DFT results

RPBE//r2SCAN+rVV10 run on low-cristobalite SiO2(101) with 4.9 single silanol groups per square nanometre, reaction O-SiHCl2* + NH3 → O-SiHCl(NH2)* + HCl (co-reactant's ligand exchange; following O-H* + SiHCl3 → O-SiHCl2* + HCl; the grafted Si is bonded to one O of the surface), 1.63 nm² simulation cell (remark: r2SCAN+rVV10 missed its lab check on barriers) finished: activation barrier relative to the adsorbed state = 0.35 eV, ETS − E(separated reactants) = 0.24 eV, reverse barrier (from the adsorbed state) = 0.11 eV, overall energy barrier including desorption (largest rise from any state to a later one) = 0.67 eV
B2GP-PLYP-D3(BJ)//ωB97X-D3(BJ) run on the gas-phase ion-pair formation e⁻ + AlH(OEt) → AlH⁻ + OEt⁺ (rearranged) + e⁻ (remark: not checked against measurements) finished: thermodynamic threshold (T = 0 K) = 9.67 eV